DFT results

At the DFT-r2SCAN level, Sn2Pt9Rh (P4/mmm) (remark: metallic, and in good metals electrons carry most of the heat) shows a bulk over shear modulus of 3.81, a longitudinal sound speed of 4.12 km/s, a transverse sound speed of 1.81 km/s, a mean sound speed of 2.05 km/s, a Debye temperature of 242 K and a minimum lattice thermal conductivity of 0.68 W/(m K).
At the r2SCAN+U level, Mn4CoO8 (R-3m) shows a bulk over shear modulus of 1.86, a longitudinal sound speed of 6.49 km/s, a transverse sound speed of 3.64 km/s, a mean sound speed of 4.05 km/s, a Debye temperature of 532 K and a minimum lattice thermal conductivity of 1.5 W/(m K).